## 2H-WSe2 (P63/mmc) with Fe on 4.17% of the W sites (6.7×10²⁰ cm⁻³), bulk layered crystal, periodic array of neutral dopants, at the undoped r2SCAN+rVV10 lattice, site symmetry -6m2
r2SCAN+rVV10 results
remark: not checked against measurements; another form is close in energy, and other methods may prefer it
mean NN distance d<sub>NN</sub> of Fe: 2.545 Å
deviation of the iron position from the ideal site: 0.00 Å
total magnetization per dopant atom: 2 μ_B
average bond length of the replaced host atom before doping: 2.533 Å
average relative lattice constant change expected on relaxing the supercell: 0.041 %
lattice strain parallel to c on releasing the cell constraint: -0.200 %